Computed values

- Hg₃Cd₈CrTe₁₂ (#1): r²SCANh formation enthalpy -0.48 eV per atom
- ThCr2Si2-type LaCo₂Si₂ (#139): DFT (r2SCAN) formation enthalpy -0.65 eV per atom
- Hf4CuSi4 (C2/m): r²SCAN+rVV10 formation enthalpy -0.81 eV per atom
- CaPb2O2Br2 (Pnma): optB86b-vdW formation enthalpy -1.69 eV per atom